{"formula": "GdLuSc2Al4", "sg": "Pmmm, orthorhombic", "xc": "DFT-r2SCAN", "formation energy [eV/atom]": -0.43}
{"formula": "Fe3RuSi4", "sg": "Cmmm", "xc": "DFT-r2SCAN", "formation energy [eV/atom]": -0.32}
{"formula": "barium hexafluorohafnate", "sg": "P21212, orthorhombic", "xc": "r2SCAN+rVV10", "formation energy [eV/atom]": -4.06}
{"formula": "Sc3Au4Ga2", "sg": "Amm2", "xc": "DFT-r2SCAN", "formation energy [eV/atom]": -0.79}
{"formula": "Cr3O4(OH)2", "sg": "Cm, monoclinic", "xc": "DFT-r2SCAN", "formation energy [eV/atom]": -1.98}
{"formula": "MnBr2", "sg": "P-3m1", "xc": "r2SCAN+U", "formation energy [eV/atom]": -1.27, "lab value": "formation enthalpy -384.9 kJ/mol, or -1.33 eV/atom (hexagonal, 298 K)"}
{"formula": "Y3Mg4Ga2", "sg": "P-62m, hexagonal", "xc": "DFT-r2SCAN", "formation energy [eV/atom]": -0.41}
{"formula": "SrPbCu2O4", "sg": "Imm2, orthorhombic", "xc": "DFT-r2SCAN", "formation energy [eV/atom]": -1.39}
{"formula": "Li11Ni2N5", "sg": "Cm", "xc": "DFT-r2SCAN", "formation energy [eV/atom]": -0.40}
{"formula": "half-Heusler HfRhBi", "xc": "DFT-PBE", "formation energy [eV/atom]": -0.62}
{"formula": "ThFe2P2", "sg": "I4/mmm", "xc": "r2SCAN+rVV10", "formation energy [eV/atom]": -0.88}
{"formula": "KCaOsO4", "sg": "P4/nmm", "xc": "DFT-r2SCAN", "formation energy [eV/atom]": -1.95}
{"formula": "thallium(I) orthovanadate", "sg": "I-42m, tetragonal", "xc": "DFT-r2SCAN", "formation energy [eV/atom]": -1.59}
{"formula": "SrSn3", "sg": "R-3m, rhombohedral", "xc": "DFT-r2SCAN", "formation energy [eV/atom]": -0.39}
{"formula": "KGdCuI5", "sg": "C2/c, monoclinic", "xc": "DFT-r2SCAN", "formation energy [eV/atom]": -1.25}
{"formula": "NaInSnS4", "sg": "P2/m, monoclinic", "xc": "DFT-PBE", "formation energy [eV/atom]": -0.69}